| compound | space group | functional | volume [Å³/atom] |
|---|---|---|---|
| InAu8Ge2 | C2/m, no. 12 | r2SCAN | 18.3 |
| Hf2CBi | P6_3/mmc, no. 194 | r2SCAN | 18.1 |
| Sc2Zn2Al | P4/mbm | r2SCAN | 18.4 |
| MgPdPt4Sb | P4/mmm | r2SCAN | 16.9 |